Simulation summary

transition-state theory on rev-vdW-DF2//r2SCAN+rVV10 gives the reaction Mo(CO)3(cht·H)* + H2 → Mo(CO)2(cht·H)(H2)* + CO on amorphous SiO2 with 4.1 OH per nm², carrying the product of O-H* + Mo(cht)(CO)3 → O-Mo(CO)3(cht·H)* (1.45 nm² supercell, gas pressure 10 Pa) (remark: not checked against measurements; from a constrained structure, not a true saddle; one patch of a glass that a learned potential made; the slab has a lower form; with estimated vibrations) a decadic logarithm of the rate coefficient in s⁻¹ for reaction out of the adsorbed state at 250 °C of -1.9.
transition-state theory on optB88-vdW//r2SCAN+rVV10 gives the reaction SiMe(NMe2)3 → C7H20N3Si* + H* (by C-H scission; SiMe(NMe2)3 = tris(dimethylamino)(methyl)silane) on clean tungsten (110) surface (1.13 nm² supercell, gas pressure 10 Pa) (remark: r2SCAN+rVV10 missed its lab check on sticking probabilities; a lower path may exist; with estimated vibrations) a decadic logarithm of the rate coefficient in s⁻¹ for reaction out of the adsorbed state at 250 °C of 9.2.
transition-state theory on rev-vdW-DF2//r2SCAN+rVV10 predicts that the reaction [C5H5N]* + MoO2Cl2 → [C5H5N]·MoO2Cl2 at a full inhibitor layer of pyridine (bound by pyridine → pyridine*; 0.9 per nm²) on a-Al2O3 with an OH site density of 7.2 sites/nm² (1.11 nm² supercell, gas pressure 10 Pa) (remark: not checked against measurements; one patch of a glass that a learned potential made; the slab has a lower form; with estimated vibrations) has a decadic logarithm of the rate coefficient in s⁻¹ for reaction out of the adsorbed state at 400 °C of 1.1.
transition-state theory on optB88-vdW//r2SCAN+rVV10 gives the reaction C7H5O* + H2O → benzaldehyde + OH* at a full inhibitor layer of benzaldehyde (bound by benzaldehyde → C7H5O* + ½ H2; 2.5 per nm²) on clean ruthenium (0001) surface (1.57 nm² supercell, gas pressure 10 Pa) (remark: r2SCAN+rVV10 missed its lab check on layers' densities and losses; includes a rearrangement of the surface; with estimated vibrations) a decadic logarithm of the rate coefficient in s⁻¹ for reaction out of the adsorbed state at 250 °C of 2.5.
transition-state theory on rev-vdW-DF2//r2SCAN+rVV10 predicts that the reaction [C5H7O2]* + Ru(tmm)(CO)3 → [C5H7O2]Ru(tmm)(CO)2* + CO (Ru(tmm)(CO)3 = tricarbonyl(trimethylenemethane)ruthenium) at a full inhibitor layer of acetylacetone (enol) (bound by Hacac → C5H7O2* + ½ H2; 3.4 per nm²) on bare TiN(100) (1.78 nm² cell, gas at 10 Pa) (remark: not checked against measurements; from a constrained structure, not a true saddle; its electronic state is in doubt; with estimated vibrations) has a decadic logarithm of the rate coefficient in s⁻¹ for reaction out of the adsorbed state at 250 °C of -39.7.
transition-state theory on rev-vdW-DF2//r2SCAN+rVV10 predicts that the reaction GaMe3 → GaMe2* + Me* (GaMe3 = trimethylgallium) at a full inhibitor layer of (dimethylamino)trimethylsilane (bound by SiMe3(NMe2) → SiC5H14N* + ½ H2; 2.0 per nm²), less one molecule per cell, on clean molybdenum (110) surface (1.54 nm² supercell, gas pressure 10 Pa) (remark: not checked against measurements; from a constrained structure, not a true saddle; the true top may be higher; with estimated vibrations) has a decadic logarithm of the rate coefficient in s⁻¹ for reaction out of the adsorbed state at 250 °C of 10.1.
transition-state theory on rev-vdW-DF2//r2SCAN+rVV10 gives the reaction BuSH → SBu* + H* (by S-H scission; BuSH = butanethiol) on aminated monoclinic HfO2(001), with 3.8 bridging NH2 and 3.8 bridging OH per nm² (1.06 nm² cell, gas at 10 Pa) (remark: this method missed its lab check on sticking probabilities; the slab has a lower form; with estimated vibrations) a decadic logarithm of the rate coefficient in s⁻¹ for reaction out of the adsorbed state at 250 °C of 10.3.
transition-state theory on ωB97M-V//r2SCAN+rVV10 predicts that the reaction [C4H10O3Si]H* + MoO2Cl2 → [C4H10O3Si]MoO2Cl* + HCl at a full inhibitor layer of butyltrihydroxysilane (bound by Si(nBu)(OH)3 + NH2* → SiC4H11O3* + NH3; 3.4 per nm²), less one molecule per cell, on a-Si3N4 slab terminated by NH2 (4.3 nm⁻²) and NH (4.3 nm⁻²) (1.16 nm² supercell, gas pressure 10 Pa) (remark: not checked against measurements; its edge-sharing tetrahedra may be unusually reactive; one patch of a glass that a learned potential made; the reference layer relaxed to a lower form; the slab has a lower form; with estimated vibrations) has a decadic logarithm of the rate coefficient in s⁻¹ for reaction out of the adsorbed state at 400 °C of 3.4.